DFT results

WV2O7 (P-1) by r2SCAN+U+rVV10 => volumetric mass density 5.40 g/cm³, E_hull (compound itself excluded from the hull) 90 meV atom⁻¹; vs measured: WV2O7 (monoclinic, C2): density 5.41 g/cm³ (directly measured, not X-ray)
V2IrO7 (Cmmm) by r2SCAN+rVV10 => volumetric mass density 3.27 g/cm³, E_coh per atom 5.67 eV per atom, density of states at the Fermi level 0.176 per eV per atom
MoLu2O5 (C2/m) by DFT (r2SCAN) => volumetric mass density 8.70 g/cm³, E_hull (compound itself excluded from the hull) 50 meV atom⁻¹, E_coh per atom 6.74 eV per atom, density of states at the Fermi level 0.19 per eV per atom
NbFe2Sb (P3m1) by r2SCAN+rVV10 => volumetric mass density 8.60 g/cm³, E_hull (compound itself excluded from the hull) 21 meV atom⁻¹, E_coh per atom 5.04 eV per atom, density of states at the Fermi level 0.18 per eV per atom
W3Sr (Cmcm) by DFT (r2SCAN) => formation energy per atom 0.10 eV per atom
Sr2Sb2Te3 (R-3m) by hybrid DFT (HSE06) (remark: without spin-orbit coupling) => calculated band gap 0.00 eV
ZnSrO (P4/nmm) by DFT (r2SCAN) => mean atomic volume 16.4 Å³/atom
Al3InS6 (P3_1) by DFT (r2SCAN) => mean atomic volume 22.8 Å³/atom
Mo2OBr2Cl4 (P-1) by r2SCAN+rVV10 => net magnetization 0.00 μ_B/atom
KSbTe2 (C2/c) by G0W0@r2SCAN (with r2SCAN's spin-orbit coupling added) => calculated Eg^dir (G0W0+SOC) 1.57 eV, calculated energy difference between the lowest direct and fundamental quasiparticle gaps (G₀W₀ including spin–orbit coupling) 0.07 eV
CoNiTe3 (I4_1/amd) by r2SCAN+rVV10 => volumetric mass density 7.60 g/cm³, E_hull (compound itself excluded from the hull) 15 meV atom⁻¹, E_coh per atom 3.68 eV per atom, density of states at the Fermi level 0.44 per eV per atom
MnLuC2 (P6_3/mmc) by DFT (PBEsol) => rigidity modulus 131 GPa, Young's modulus (Y) 317 GPa
AuMn3 (P4/mmm), double counting: fixed, kelvin: 600 by PBEsol+DMFT at 600 K with a fixed double counting, paramagnetic => paramagnetic DMFT band gap 0.0 eV, largest long-time local moment (z component, paramagnetic DMFT) 3.70 Bohr magnetons, highest DMFT-calculated instantaneous local moment along the quantization axis 3.83 Bohr magnetons
Zn4IrC3 (P-1) by DFT (r2SCAN) => volumetric mass density 7.99 g/cm³, E_hull (compound itself excluded from the hull) 61 meV atom⁻¹, E_coh per atom 4.58 eV per atom, density of states at the Fermi level 0.20 per eV per atom
Bi3GdO6 (R-3m) by r2SCAN+rVV10 => site magnetic moment (max.) 6.87 Bohr magnetons, saturation magnetisation μ_0M_s 0.00 T, energy by which FM order is favored over the best competing order -2 meV per magnetic atom
Li3FeN2 (Cmce) by DFT (r2SCAN) => net magnetization 0.00 μ_B/atom
AlW20Si9 (I422) by DFT (r2SCAN) => mean atomic volume 14.5 Å³/atom
Co4ZrGe2 (P4_2/mnm) by DFT (PBEsol) => calculated band gap 0.00 eV
In3B4 (Pmmm) by DFT (r2SCAN) => volumetric mass density 5.52 g/cm³, E_hull (compound itself excluded from the hull) 365 meV atom⁻¹, E_coh per atom 4.20 eV per atom, density of states at the Fermi level 0.29 per eV per atom
SnBiBaF7 (P4/nmm) by DFT (r2SCAN) => mean atomic volume 15.2 Å³/atom
V6SiB (Pmc2_1) by DFT (r2SCAN) => net magnetization 0.00 μ_B/atom
KCuFe2Se4·H2O (P4_1) by DFT (r2SCAN) => volumetric mass density 3.93 g/cm³, E_hull (compound itself excluded from the hull) 28 meV atom⁻¹, E_coh per atom 3.61 eV per atom
W3Nb3CaNaO18 (P-3m1) by DFT (r2SCAN) => compression modulus 76 GPa
ZnCoZr3 (P4/mmm) by DFT (r2SCAN) => volumetric mass density 7.07 g/cm³, E_hull (compound itself excluded from the hull) 14 meV atom⁻¹, E_coh per atom 4.90 eV per atom, density of states at the Fermi level 0.60 per eV per atom
Co2Cu3Sr2N3 (Cmcm) by DFT (r2SCAN) => volumetric mass density 6.00 g/cm³, E_hull (compound itself excluded from the hull) 221 meV atom⁻¹, E_coh per atom 4.06 eV per atom, density of states at the Fermi level 0.55 per eV per atom
Rh2Ti3 (I4/mmm) by DFT (r2SCAN) => volumetric mass density 7.70 g/cm³, E_hull (compound itself excluded from the hull) 17 meV atom⁻¹, E_coh per atom 5.70 eV per atom, density of states at the Fermi level 0.74 per eV per atom
IrBa3O5 (P42_12) by DFT (r2SCAN) => formation energy per atom -2.29 eV per atom
Al3C2N (P-6m2) by DFT (r2SCAN) => calculated minimum direct energy gap 1.76 eV
Nb2SeS2 (P-3m1) by r2SCAN+rVV10 => mean atomic volume 19.6 Å³/atom
MnYCaC2 (Pnma), (010) face by DFT (r2SCAN) => surface formation energy 1.23 J/m^2
WMn2O7 (P2_1/c) by r2SCAN+U+rVV10 => formation energy per atom -1.90 eV per atom
Zr2As2Te (P4/nmm) by r2SCAN+rVV10 => volumetric mass density 6.83 g/cm³, E_hull (compound itself excluded from the hull) 62 meV atom⁻¹, E_coh per atom 5.22 eV per atom, density of states at the Fermi level 0.43 per eV per atom